Simulation summary

| Compound | Symmetry | Case | Functional | Remark | Result |
|---|---|---|---|---|---|
| FeIr2Ni intermetallic | #187 | on the lattice of FeCo2Ni | PBEsol | - | mean NN distance 2.444 Å; average distance from the Ir site to its 12 nearest neighbors 2.460 Å |
| manganese zinc telluride (MnZnTe2) | #160 | on the lattice of CoZnTe2 | PBEsol | - | mean NN distance 2.531 Å; average distance from the Mn site to its 4 nearest neighbors 2.540 Å |
| Pb2NbTiO6 | P4/mmm | +3% uniaxial strain along [110], other dimensions held | PBE | - | mean NN distance 2.175 Å; min. O–1NN distance 2.004 Å; longest O–neighbour distance in the first coordination sphere 2.046 Å |
| Ga2CS | P3m1 | +3.6% biaxial strain in the (10-10) plane, other dimensions held | PBEsol | doubtful | mean NN distance 2.110 Å; min. Ga–1NN distance 2.002 Å; longest Ga–neighbour distance in the first coordination sphere 2.092 Å |
| MnFePt2 intermetallic | #47 | +1.6% uniaxial strain along [010], other dimensions held | PBE | - | mean NN distance 2.712 Å; min. Fe–1NN distance 2.709 Å; longest Fe–neighbour distance in the first coordination sphere 2.778 Å |
| indium aluminum antimonide (InAlSb2) | #160 | -3% uniaxial strain along [0001], other dimensions held | PBE | - | mean NN distance 2.707 Å; min. In–1NN distance 2.800 Å; longest In–neighbour distance in the first coordination sphere 2.819 Å |
| hafnium titanium silicide (HfTi3Si8) | #38 | +6.75% shear strain between [100] and [010] | r2SCAN | - | mean NN distance 2.444 Å; min. Ti–1NN distance 2.501 Å; longest Ti–neighbour distance in the first coordination sphere 2.937 Å |
| tantalum niobium oxide (TaNbO5) | #6 | +2% biaxial strain in the (010) plane, other dimensions held | PBE | - | mean NN distance 1.935 Å; min. Nb–1NN distance 1.887 Å; longest Nb–neighbour distance in the first coordination sphere 2.366 Å |
| strontium calcium ruthenium oxide (SrCaRu2O6) | #38 | -3% uniaxial strain along [010], other dimensions held | PBEsol | - | mean NN distance 2.052 Å; min. O–1NN distance 1.929 Å; longest O–neighbour distance in the first coordination sphere 2.005 Å |
| Al2NBr | #187 | on the lattice of Ga2NBr | r²SCAN+rVV10 | - | mean NN distance 2.265 Å; average distance from the Al site to its 3 nearest neighbors 2.265 Å |
| ThGeO4 | I41/amd | -3% uniaxial strain along [100], other dimensions held | r2SCAN | - | mean NN distance 1.835 Å; min. O–1NN distance 1.744 Å; longest O–neighbour distance in the first coordination sphere 1.746 Å |
| ScSbSeTe2 | - | atomically thin sheet | PBE | - | mean NN distance 2.807 Å; distance between the outermost atomic planes 6.998 Å; lattice parameter a 4.095 Å; b-axis lattice constant 7.333 Å; average distance from the Sc site to its 6 nearest neighbors 2.890 Å |
| cadmium zinc sulfide (Cd2Zn3S5) | #160 | +3.6% biaxial strain in the (0001) plane, other dimensions held | PBEsol | - | mean NN distance 2.401 Å; min. S–1NN distance 2.344 Å; longest S–neighbour distance in the first coordination sphere 2.559 Å |
| bismuth scandium aluminum oxide (Bi2ScAlO6) | #146 | on the lattice of Bi2FeAlO6 | PBEsol | - | mean NN distance 2.003 Å; average distance from the Sc site to its 6 nearest neighbors 2.069 Å |
| AuAg2Sn intermetallic | #225 | on the lattice of LiAg2Sn | PBEsol | - | mean NN distance 2.836 Å; average distance from the Au site to its 8 nearest neighbors 2.836 Å |
| C54 titanium digermanide | - | +4.5% shear strain between [001] and [010] | PBEsol | - | mean NN distance 2.602 Å; min. Ti–1NN distance 2.602 Å; longest Ti–neighbour distance in the first coordination sphere 2.889 Å |